Compound	Space group	System	Theory	Remark	Result
freestanding HfO2 thin film with (111) surfaces and 5 cation layers derived from the cubic P-43m structure	-	with 2 adsorbed H2O per face in a 44 Å² surface unit cell	r2SCAN+rVV10	this method missed its lab check; the film left that phase as it relaxed, and what it became depends on the search; the bare film was held to its symmetry	ΔE per adsorbed H2O with respect to the clean film (negative when adsorption is favored) -1.673 eV
a-InGaZnO (In:Ga:Zn = 2:1:1)	-	In atom (with a share of the trapped electrons; neighbours O at 2.16, 2.18, 2.19, 2.23 and 2.65 Å; nearest metal In at 2.83 Å; 5.0 Å from the defect) at interstitial H (charge -1; as a hydroxyl; nearest metals Zn at 2.3 Å, In at 2.6 Å, In at 2.7 Å, In at 3.0 Å and In at 3.0 Å)	r2SCAN	such values missed their lab check, which had only other elements; a learned potential made the glass; it may ionize in a larger cell; metals trap two of the electrons, and in HSE06 such forms are almost never as stable as charge +1; the sign means little, as η is near 1	¹¹⁵In nuclear quadrupole coupling constant (C_Q) 216 MHz; quadrupole asymmetry parameter η 0.86
solid Fe(C5Me5)2	-	molecular crystal, space group Cmce, 2 formula units per primitive cell	rev-vdW-DF2	this method missed its lab check on differences between like compounds	ZPE correction to the sublimation energy -2.8 kJ mol⁻¹
the gas-phase dissociative electron attachment e⁻ + Al(C5Me5)Me2 → Al(C5Me5)Me⁻ (rearranged) + CH3	-	-	PBE0-D3(BJ)//ωB97X-D3(BJ)	not checked against measurements	0 K thermochemical threshold energy 2.41 eV
zincblende InP	-	K_In, dopant-favourable growth limit, (Δμ_K, Δμ_In) = (-0.86, -0.34) eV with respect to the elements	r2SCAN+rVV10 with HSE06 band edges	not converged with the cell's size; not checked against measurements	defect formation energy ΔHD,q (q = 0, EF = EV) 3.48 eV
gaseous MoO(OMe)	-	name: methoxooxomolybdenum	ωB97M-V//ωB97X-D3(BJ)	-	proportion of Mo 5s character in the vertically ionised molecular orbital 49 %; proportion of Mo 4d character in the vertically ionised molecular orbital 29 %; proportion of O 2p character in the vertically ionised molecular orbital 15 %; weight of the vertical-ionisation hole orbital outside the span of the occupied free-atom shells 7 %; r_rms (ionized orbital, vertical ionization) 1.7 Å
vacuum-separated ZrO2 (110) slab containing 8 cation layers and constructed from the monoclinic structure (space group P21/c)	-	clean film held at +3% biaxial lattice strain	HSE06 on r2SCAN+rVV10 geometries	not checked against measurements; the k-mesh can miss a band edge	ionisation energy (mean of both faces) 6.85 eV; electron affinity E_vac − EC (avg. of both sides) 1.65 eV; calculated band gap (counting any surface states) 5.20 eV
amorphous In-Ga-Zn oxide (In:Ga:Zn = 3:1:1)	-	H atom (of a hydroxyl; nearest O at 0.969 and 2.01 Å; its O has Zn at 1.95 Å (which has 4 O), Zn at 2.03 Å (4 O), In at 2.18 Å (5 O)) at interstitial H (charge -1; as a hydroxyl; nearest metals Zn at 2.3 Å, Zn at 2.5 Å, In at 2.5 Å, In at 2.8 Å and Ga at 3.0 Å)	r2SCAN	such values missed their lab check, which had only other elements; a learned potential made the glass; metals trap two of the electrons, and in HSE06 such forms are almost never as stable as charge +1; includes a lasting rearrangement of the glass	C_Q(²H) 0.289 MHz; quadrupole asymmetry parameter η 0.02
reaction Co(CO)3(NO)(g) → Co(s) + CO2(g) + 2 CO(g) + 1/2 N2(g)	-	-	ωB97M-V with measured sublimation enthalpies	this method missed its lab check	enthalpy of reaction at 298 K -3.35 eV
Al3Sc	Pm-3m	free-standing 1.18 nm thick (111) film, 5 atomic layers, with 3.5 F atoms/nm² adsorbed in an ordered layer on the top face, 300 K, current along [1-21]	r2SCAN	not checked against measurements	ballistic electrical conductance per unit transverse length 4.41 G₀/nm; G_ballistic/A 0.290 ×10¹⁵ S/m²; ballistic conductance per unit area normalised by its bulk value 0.515; fraction of bulk conductivity at the same constant scattering time 0.206; G_bal/G_bal,clean along the same crystal direction 0.854
a Ge dangling bond (backed by three Ge) near the interface of HfO2 on Ge(001)	-	0.7 Å into the Ge from interface 2, the lower (001) face of Ge against HfO2, total charge +1, reaction: Ge-H + H in a bond of the channel → bare Ge + H2	r2SCAN + harmonic transition-state theory	one path at one site in one model; an end point may not be fully relaxed; may include a change elsewhere in the stack; more than one step, with one saddle converged; the reactants have a lower arrangement; only H's modes are counted; no tunnelling; not checked against measurements	KIE (kH/kD) of the forward reaction at 125 °C 2.3; KIE (kH/kD) of the forward reaction at 400 °C 1.8
Mo	Im-3m	free-standing 0.89 nm thick (110) film, 4 atomic layers, 300 K, current along [1-1-1]	PBEsol + non-self-consistent spin-orbit coupling on rescaled r2SCAN geometries	not checked against measurements	ballistic electrical conductance per unit transverse length 18.9 G₀/nm; G_ballistic/A 1.66 ×10¹⁵ S/m²; ballistic conductance per unit area normalised by its bulk value 1.30; fraction of bulk conductivity at the same constant scattering time 1.04
the reaction Al(CH3)2F* → Al(CH3)2* + F* on Al/Rh-terminated RhAl(110)	-	-	rev-vdW-DF2	-	d(Al–F) at the transition state for the bond being cleaved 3.19 Å; imaginary frequency of the transition state (magnitude, rigid slab) 47 1/cm; net Bader charge of the adsorbate at the transition state -0.29 e; ZPE correction to the forward barrier -0.06 eV
gaseous SiMe2(NMe2)⁻	-	singlet, anion of: (dimethylamido)dimethylsilicon	ωB97X-D3(BJ)	-	distance from the Si centre to the nearest ligand C atom 1.944 Å; longest Si(center)–C(ligand) distance 1.956 Å; internuclear separation R(Si–N) 1.827 Å; C–Si–C angle 97 °; smallest C–Si–N valence angle 100 °; ∠(C–Si–N)_max 102 °
HfCl4(ads) on β-Si3N4(0001), surface termination 6.0 NH2/nm² + 6.0 NH/nm²	-	undissociated, 0.67 molecules/nm²	RPA+rSE@PBEsol//r2SCAN+rVV10	not checked against measurements	E_ads (negative for stable adsorption) -1.37 eV
the gas-phase dissociative ionization e⁻ + AlCl(NH2)2 → AlCl(NH2) + NH2⁺ + 2 e⁻	-	-	CCSD(T)//ωB97X-D3(BJ)	not checked against measurements	0 K thermochemical threshold energy 15.72 eV